First-principles data

Formula	Space group	Case	Method	Remark	Result
MgCo2V2O8	C2/m, #12	Sn at the vanadium position, 1 in every 4 substituted	PBEsol0	-	theoretical highest occupied to lowest unoccupied eigenvalue gap 2.106 eV; cell spin magnetic moment 13 μB; largest atomic spin magnetic moment 2.934 μB
Mg3N2	Ia-3, #206	Ge at the Mg position, 1 in every 24 substituted	HISS	-	theoretical highest occupied to lowest unoccupied eigenvalue gap 1.645 eV
In3Ga21Te10Br2S12	P3	close pair	rVV10	-	theoretical highest occupied to lowest unoccupied eigenvalue gap 0.000 eV
KNa2P	Pmmn	-	N12	-	theoretical highest occupied to lowest unoccupied eigenvalue gap 0.159 eV
Rb2MnHgCl6	R-3, #148	-	LDA	not the ground state	theoretical highest occupied to lowest unoccupied eigenvalue gap 0.000 eV
SrCuBi	P63/mmc, #194	Co at the Cu position, 1 in every 8 substituted	HSE06	-	theoretical highest occupied to lowest unoccupied eigenvalue gap 0.106 eV; cell spin magnetic moment 1.999 μB; largest atomic spin magnetic moment 1.995 μB
Ge-III	-	Be at a substitutional site (site 2 of 2), 1 in every 24 substituted	LDA	-	theoretical highest occupied to lowest unoccupied eigenvalue gap 0.000 eV
YScTa2O8	C2, #5	N at the O position (site 4 of 4), 1 in every 16 substituted	HSE06	-	theoretical highest occupied to lowest unoccupied eigenvalue gap 2.356 eV; cell spin magnetic moment 1 μB; largest atomic spin magnetic moment 0.540 μB